RhAl (No. 221), random distribution of rhodium vacancies, 6.1 per 100 lattice sites, or 12% of the Rh sites
functional: PBEsol
typical Rh–Rh nearest-neighbor distance: 2.93 Å
typical interatomic distance from rhodium to the closest aluminum atom: 2.54 Å
typical Al–Al nearest-neighbor distance: 2.87 Å

gas-phase reaction BMe2(NEtMe) → BMe2(NHMe) + C2H4
functional: CCSD(T)//PBE0-D3(BJ)
remark: not checked against measurements
ΔH‡_298K for a single step: 343.6 kJ mol⁻¹

amorphous In-Ga-Zn oxide (In:Ga:Zn = 2:1:2), O atom (bonded to 2 In, 1 Ga and 1 Zn; 3.52 Å from the defect) at an O vacancy holding one H (charge +1; as H on metal; the missing O was bonded to 2 In and 2 Zn; nearest metals In at 2.1 Å, In at 2.3 Å, Zn at 2.5 Å, Zn at 3.1 Å and In at 3.7 Å)
functional: r2SCAN
remark: not checked against measurements; a learned potential made the glass; without the cell's charged background, about 0.2 eV higher per unit of positive charge; with the core hole its sign may differ
O 1s BE shift (initial state only) vs. mean O BE of the defect-free film: 0.65 eV
defect-induced initial-state shift in the O 1s binding energy of the same atom: 0.29 eV

Si0.5Ge0.5(100), with OH on each dimer's Si and H on its Ge, on alternate sides of the row, reaction BuSH → SBu* + H* (by S-H scission, opening one of the surface's Si-Ge bonds; BuSH = butanethiol), 1.22 nm² cell
functional: r2SCAN+rVV10
remark: not checked against measurements; one random arrangement of the alloy
ΔE_rxn (separated reactants → adsorbed products): -0.82 eV

amorphous Al2O3 with 7.2 OH per nm², MoCl5 adsorbed on a full inhibitor layer of HCOOH (bound by HCOOH + OH* → CHO2* + H2O; 4.5 per nm²), 1.11 nm² cell, gas at 10 Pa
functional: transition-state theory on HSE06-D3(BJ)//r2SCAN+rVV10
remark: not checked against measurements; one patch of a glass that a learned potential made; the slab has a lower form; with estimated vibrations
base-10 logarithm of the equilibrium fractional coverage of the intact adsorbate at 400 °C, without reactions: -3.7

gas-phase dissociative electron attachment e⁻ + AlMe(iBu) → Al(iBu) + CH3⁻
functional: CCSD(T)//ωB97X-D3(BJ)
remark: not checked against measurements
thermochemical threshold at 0 K: 1.84 eV

amorphous indium gallium zinc oxide with an atomic ratio of In:Ga:Zn = 2:1:1, O atom (bonded to 1 In, 1 Ga and 2 Zn; 2.84 Å from the defect) at interstitial H (charge -1; as H on metal; nearest metals Zn at 1.6 Å, In at 2.1 Å, Ga at 2.7 Å, Zn at 2.8 Å and In at 3.2 Å)
functional: r2SCAN
remark: not checked against measurements; a learned potential made the glass; usually not the lowest form at this charge; without the cell's charged background, about 0.2 eV higher per unit of positive charge; with the core hole its sign may differ
O 1s BE shift (initial state only) vs. mean O BE of the defect-free film: 0.08 eV
defect-induced initial-state shift in the O 1s binding energy of the same atom: -0.06 eV

wurtzite-type GaN with magnesium substituted on 4.17% and titanium on 4.17% of the cation sites, stress-free, one quasi-random Ga44Mg2Ti2N48 cell
functional: r2SCAN+rVV10
remark: not checked against measurements
cell length a: 3.189 Å
lattice constant c: 5.177 Å

ZnInGaO4 (R3m), Ta on In's site
functional: HSE06 + a hydrogenic model with r2SCAN's band mass
remark: spin-orbit coupling matters here, and is left out; less sure for a partly filled d or f shell; the host's gap may be too narrow
trap level Et − Ev (+/2+): 2.93 eV
trap depth Ec − Et (+/2+): 0.11 eV
trap level Et − Ev (0/+): 3.01 eV
donor ionization energy (0/+): 0.03 eV

fcc Ir(100) roughened by a two-layer-high mound of about one monolayer of its own atoms, 118 Å² surface cell
functional: LAK + Boltzmann transport
remark: the same calculation in r2SCAN missed its lab check
diffuse scattering fraction 1 - p (0 for specular scattering): 0.919
resistivity size-effect coefficient per surface, Δρ × t, thick-film limit: 6.90 μΩ cm nm

zinc-blende Al₀.₆₇Sc₀.₃₃N co-doped with 8.33% Mg on the cation sublattice and 8.33% O on the anion sublattice, stress-free, one quasi-random Al28Sc16Mg4N44O4 cell
functional: r2SCAN+rVV10
volume/cation: 23.54 Å3

single Al atom on freestanding GaS monolayer with one S vacancy in the top S layer
functional: HSE06+rVV10 on r2SCAN+rVV10 geometries
remark: the same calculation in r2SCAN+rVV10 missed its lab check
energy at the penetration transition state, referenced to the free atom: -0.11 eV
transition-state energy for passing through the sheet, relative to an adatom on the pristine sheet: 0.78 eV